Calculated properties

single Cr atom adsorbed on monolayer MoSe2
functional: transition-state theory on HSE06//r2SCAN+rVV10 with r2SCAN+rVV10's prefactor
remark: the same calculation in r2SCAN+rVV10 missed its lab check on barriers; only a scale, as the barrier is under 3 kT
adatom hop rate per path along the easy diffusion direction at 400 °C: 3.3e+11 s⁻¹

2H-tungsten(IV) selenide (P6_3/mmc, no. 194), rhenium–hydrogen complex (Re(W)–H(i)), 2H, lattice fixed at experiment, q = 0, C2v
functional: DFT-r2SCAN
average H–W bond length over 2 bonds to the defect H: 1.811 Å
total spin magnetic moment: 0 Bohr magnetons